Calculated properties

1. K2Au2GeSe4 (Fddd): MACE-MPA-0+D3(BJ) (machine-learned potential) heat of formation -0.62 eV per atom
2. HfZrTiN3 (No. 44): PBE heat of formation -1.72 eV per atom